Computed values

formula	symmetry	functional	result
monoclinic V6C5	C2/m	r2SCAN	density 5.70 g/cm³; energy above competing phases -22 meV/atom; cohesive energy 6.67 eV/atom; states at Fermi level 0.56 per eV per atom
Cs9Mg4P4	Cmmm	r2SCAN	density 2.19 g/cm³; cohesive energy 2.08 eV/atom